Computed values

crystal  system  method  remark  Et − EV (+5/+4, ML WS2) [eV]  Et − EV (+4/+3, ML WS2) [eV]
O vacancy with 2 N in place of 2 O beside it near the interface of amorphous HfO2 on monolayer WS2  depth in a-HfO2 = 1.1 Å, relative to interface 1  HISS  one site in one model; a metastable level in HSE06; involves a charge at which two N have bonded as N2 or its anion; a nearby site is lower; a lower state of another sort isn't counted; the defect moves or rebonds away from this site; includes a wider rearrangement of the stack; the same calculation in HSE06 missed its lab check  1.69  2.15